{"formula": "K2PuO6", "sg": "C2/m", "xc": "DFT-r2SCAN", "net spin moment [μB per atom]": 0.22}
{"formula": "Ta4Ru5Sn", "sg": "P4/mmm", "xc": "DFT-r2SCAN", "net spin moment [μB per atom]": 0.24}
{"formula": "TcOF2", "sg": "Pnna", "xc": "DFT-r2SCAN", "net spin moment [μB per atom]": 0.00}
{"formula": "In2Bi5O12", "sg": "C2/m", "xc": "DFT-r2SCAN", "net spin moment [μB per atom]": 0.05}